{"formula": "Ti6SnO", "sg": "P63/m, No. 176", "xc": "DFT (r2SCAN)", "remark": "the magnetic order is undecided", "energy by which FM order is favored over the best competing order [meV per magnetic atom]": -7}